chalcopyrite CuBS2, (110) surface plane, 7.1 Å film | PBE+U (remark: doubtful: it includes the strain energy of another functional's geometry) | surface energy: 0.24 J/m²
ordered InP0.5Sb0.5 (R-3m, No. 166) | rev-vdW-DF2 | density of states within about 0.2 eV of the Fermi level: 0.501 states/eV per atom | mean Fermi velocity: 7.677 10⁵ m/s
K4BePAs (R3m, No. 160) | PET-MAD-S 1.6 (machine-learned potential) | elastic constant C44: 4.41 GPa | Poisson's ratio (Hill average): 0.316 | longitudinal speed of sound in a polycrystal: 3.910 km/s | transverse speed of sound in a polycrystal: 2.028 km/s | elastic Debye temperature: 210.9 K
PtPdSi (I-4m2, No. 119), neutral palladium on the platinum site, 24-atom cell | WC | density of states within about 0.4 eV of the Fermi level: 0.418 states/eV per atom
Cd2ZnTe3 (P3m1) | DFT-PBE | volume: 34.1 Å³ per atom
ordered Si0.5Ge0.25Sn0.25 (P3m1, No. 156), neutral hydrogen interstitial, 32-atom cell, from the pure elements | DFT-PBEsol | defect formation energy: 0.78 eV
LT-TiPtGe, (110) surface plane, 10.5 Å film | DFT-PBEsol | ionization potential: 4.34 eV
InGa4AlN6 (P3m1, No. 156), neutral missing nitrogen atom (site 2 of 6), 36-atom cell | DFT-PBE (remark: doubtful) | net spin moment of the cell: 0.125 μB | largest spin moment on one atom: 0.016 μB
dhcp aluminium (P6_3/mmc, No. 194), (10-10) surface plane, 9.9 Å film | DFT-PBE | mean distance to the nearest neighbour: 2.832 Å | distance between the film's outermost nuclei: 8.907 Å | shortest distance between two atoms: 2.822 Å
SrPbHfTiO6 (I-4) | DFT-PBE (remark: doubtful) | hole mass (harmonic mean over directions): 1.287 m_e
KRbWCl6 (F-43m, No. 216), tungsten-site molybdenum, 1 in 4 | DFT-PBEsol | lattice constant a: 9.766 Å | mean distance from the doped site to its 6 nearest neighbours: 2.375 Å | change in volume per atom: 0.065 %
ordered Cd0.5Zn0.5Sb2 (F222, No. 22), (110) surface plane, 6.9 Å film | DFT-PBE | ionization potential: 4.40 eV
rutile SnO2 (P42/mnm), (100) surface, 12.1 Å film | HSE06@PBE | computed smallest direct gap: 2.798 eV [lab value: bulk SnO2 (rutile, P42/mnm): band gap 3.5 eV]
TiSn3S4Se4 (R3m) | DFT-r2SCAN | mean electron mass: 0.54 electron masses
ordered Sb2Se1.5Te1.5 (P-1, No. 2), selenium-site bismuth (6-fold site), 1 in 9 | PBE+D3(BJ) | lattice constant a: 4.182 Å | lattice constant b: 7.190 Å | lattice constant c: 9.987 Å | mean distance from the doped site to its 6 nearest neighbours: 3.084 Å | change in volume per atom: 0.613 %
2H-aluminium nitride, (11-20) surface plane, 7.8 Å film | vdW-DF-C09 | surface energy: 2.81 J/m²